Simulation summary

* monoclinic Eu2Os3B5 (space group C2, No. 5): GGA-PBE magnetic moment 0.00 μ_B/atom
* hexagonal LaNi3Cu2 (space group P6/mmm, No. 191): r²SCAN magnetic moment 0.00 μ_B/atom
* Ti3Sb2Te (space group P63/mmc): r²SCAN magnetic moment 0.00 μ_B/atom
* triclinic Mn2TiO6 (space group P1, No. 1): r2SCAN+rVV10 magnetic moment 0.33 μ_B/atom
* tetragonal LiMn2F5 (space group I-42m, No. 121): r²SCAN magnetic moment 0.00 μ_B/atom
* orthorhombic Cs3As (space group Pmmn, No. 59): r²SCAN magnetic moment 0.00 μ_B/atom
* tetragonal HgF (space group I4/mmm, No. 139): r2SCAN+rVV10 magnetic moment 0.00 μ_B/atom
* tetragonal TlFeO2 (space group I-42d, No. 122): r2SCAN+U magnetic moment 0.00 μ_B/atom
* rock-salt LuS: r²SCAN magnetic moment 0.00 μ_B/atom
* hexagonal Co3Be2B4 (space group P6/mmm, No. 191): r²SCAN magnetic moment 0.30 μ_B/atom
* tetragonal NaLi2MnP2 (space group I-42d, No. 122): r²SCAN magnetic moment 0.67 μ_B/atom
* tetragonal Nb2Ir2BeGa2 (space group I-42d, No. 122): GGA-PBE magnetic moment 0.00 μ_B/atom
* orthorhombic NiOBr (space group Pmmn, No. 59): r2SCAN+rVV10 magnetic moment 0.33 μ_B/atom
* MgAuIn (space group R-3m): r²SCAN magnetic moment 0.00 μ_B/atom
* hexagonal KLuHgF6 (space group P-6, No. 174): r²SCAN magnetic moment 0.00 μ_B/atom
* triclinic Cs8Mn2S9 (space group P1, No. 1): r²SCAN magnetic moment 0.00 μ_B/atom